Calculated properties

According to HSE06, As1 Br2 Cl1 Pb3 (space group No. 123) has a formation energy per atom of -0.66 eV atom⁻¹.
At the PET-OMAD-S (machine-learned potential) level, Ga2 Pt5 Sc1 (space group No. 139) shows a formation energy per atom of -0.83 eV atom⁻¹.
According to r²SCAN, Ba1 Ni4 O7 (space group No. 176) has a formation energy per atom of -1.39 eV atom⁻¹.
According to PET-OMat-S (machine-learned potential), Ir3 V1 (space group No. 139) has a formation energy per atom of -0.41 eV atom⁻¹.
According to PET-MAD-S 1.6 (machine-learned potential), Ba5 La2 Sn8 Sr1 (space group No. 139) has a formation energy per atom of -0.75 eV atom⁻¹.
According to optB88-vdW, Cd4SnSiO8 (space group P2/m) has a formation energy per atom of -1.71 eV atom⁻¹.
According to r²SCAN, Co5 Sb2 Y2 (space group No. 123) (remark: doubtful) has a formation energy per atom of -0.08 eV atom⁻¹.
At the LDA level, K2RuF6 (space group P-3m1) (remark: doubtful: it includes the strain energy of another functional's geometry) shows a formation energy per atom of -2.53 eV atom⁻¹.